compound, system, method, remark, ¹⁷O Fermi contact term [MHz], principal value of A(¹⁷O) with the smallest magnitude [MHz], principal ¹⁷O hyperfine coupling constant of intermediate magnitude [MHz], largest-magnitude principal component of the oxygen-17 hyperfine interaction [MHz]
a-InGaZnO4, "O atom (neighbours Ga at 1.83 Å (which has 4 O), Ga at 1.85 Å (3 O), Zn at 2.09 Å (5 O); 3.67 Å from the defect) at an O vacancy (charge +1; the missing O was bonded to 1 In and 3 Ga; nearest metals Ga at 2.0 Å, Ga at 2.3 Å, Ga at 2.4 Å, In at 2.5 Å and Ga at 3.7 Å)", HSE06 on r2SCAN geometries, not checked against measurements; a learned potential made the glass; it may ionize in a larger cell; this form is never the stable one in HSE06, -54.2, -45.4, -46.0, -71.2